First-principles data

formula, space group, case, method, remark, result
Pb2ZrTiO6, Imm2, -, DFT-LDA, -, hole mass (harmonic mean over directions) 0.476 m_e; energy of mixing from PbZrO3 and PbTiO3 in the Amm2 structure 3.825 meV/atom
cubic Li8Cd4Sn3Pd, "Pm-3m, #221", -, GGA-PBEsol, -, density 5.861 g/cm³; mean distance to the nearest neighbour 2.759 Å; lattice constant a 6.497 Å; mean distance from Pd to its 8 nearest neighbours 2.704 Å; mean distance from Sn to its 8 nearest neighbours 2.851 Å
Pb3SnSeTe3, P4/mmm, -, GGA-PBE, -, lattice constant a 4.561 Å; lattice constant c 12.83 Å
GeSi2N4, Pm, "neutral Ge vacancy (site 1 of 2), 28-atom cell", GGA-PBE, -, net spin moment of the cell 4 μB; largest spin moment on one atom 0.661 μB
trigonal Cd2SeTe(11-20), "P3m1, #156", film 6.7 angstroms in thickness, r²SCAN, -, surface energy 0.27 J/m2
copper(110), -, film 7.6 angstroms in thickness, GGA-PBEsol, -, density of states within about 0.2 eV of the Fermi level 0.344 states/eV per atom
Cd2PI, P3m1, "(11-20) surface, 6.5 Å film", GGA-PBEsol, -, mean distance to the nearest neighbour 2.557 Å; distance between the film's outermost nuclei 4.841 Å; shortest distance between two atoms 2.424 Å
trigonal Sc2InGaO6, "P-3m1, #164", "neutral Ga on the Sc site (GaSc), 30 atoms per supercell, pure elements as reference", GGA-PBE, doubtful: it includes the strain energy of another functional's geometry, formation energy 3.78 eV
Co2Ni2PtCuAl6, Pmm2, -, GGA-PBEsol, -, density of states within about 0.4 eV of the Fermi level 0.394 states/eV per atom; spin polarisation near the Fermi level 7.83 %; largest spin moment on one atom 0.473 μB; energy of mixing from Co2Ni3CuAl6 and Co2Pt3CuAl6 in the Pmm2 structure 10.10 meV/atom
galena (lead(II) sulfide), -, "neutral S on the Pb site (SPb), 32-atom simulation cell, S-rich chemical potentials", DFT-LDA, doubtful: it includes the strain energy of another functional's geometry, formation energy 1.32 eV
trigonal ZrTi2N3, "P-3m1, #164", -, r²SCAN, -, density of states within about 0.4 eV of the Fermi level 0.378 states/eV per atom
rhombohedral NaKCl2, "R-3m, #166", -, HSE06@PBE, -, computed smallest direct gap 6.234 eV
cupric oxide, -, "(101)-oriented film, thickness of about 8 Å, with substitution of the outermost O by Se", DFT-LDA, -, density of states within about 0.2 eV of the Fermi level 0.535 states/eV per atom; largest spin moment on one atom 0.000 μB
rhombohedral Zr3TiN4, "R-3m, #166", "Hf substituting for Zr (HfZr) (site 2 of 2), substitution level 1/12", vdW-DF-cx, -, density of states within about 0.4 eV of the Fermi level 0.350 states/eV per atom
germanium(110), -, "10.2 Å slab, dangling bonds saturated with H", r2SCAN+rVV10, doubtful: it includes the strain energy of another functional's geometry, surface energy relative to the bulk and H2 molecules 0.443 J/m²
Cu2ClBr, Pmc21, "(010) surface, 13.2 Å film", DFT-LDA, -, ionization energy 5.38 eV